According to DFT (PBEsol), wurtzite indium antimonide(10-10) (8.0 Å film) has an ionization energy of 4.60 eV. In experiments on InSb (F-43m), the ionisation energy is 4.8 eV (sum of gap and electron affinity).
At the DFT (r2SCAN) level, the (110) surface of half-Heusler NbRuSb [F-43m] (8.7 Å film) shows an ionization energy of 4.27 eV.
According to DFT (PBE), zinc blende tin carbide(110) (3.6 Å film, hydrogen-capped) has an ionization energy of 5.02 eV.
At the DFT (PBE) level, Ru2GaP(100) [P21, No. 4] (4.7 Å film) shows an ionization energy of 4.65 eV.
According to RPBE+D3, a sheet of Bi4Te3Se3 has an ionization energy of 5.56 eV.
According to hybrid DFT (HSE06), a two-dimensional structure of boron nitride has an ionization energy of 6.61 eV.
According to DFT (PBEsol), the (100) surface of GaAl4As5 [Imm2] (8.0 Å film) has an ionization energy of 5.32 eV.
At the DFT (PBEsol) level, tantala(110) [Cmmm, No. 65] (14.9 Å film) shows an ionization energy of 6.52 eV.
At the DFT (PBEsol) level, the (010) surface of GaBAl2As2Sb2 [Cm] (8.0 Å film) shows an ionization energy of 5.11 eV.
At the PW91 level, ordered Ge0.5Si0.5O2(110) [C2221, No. 20] (10.0 Å film) shows an ionization energy of 7.86 eV.
According to r2SCAN+rVV10, BiGaO3(11-20) [R3c, No. 161] (5.5 Å film) has an ionization energy of 5.37 eV.
According to HSE06@PBE, a sheet of Sn4Se5S3 [Cm] (3 layers) (remark: doubtful) has an ionization energy of 6.45 eV.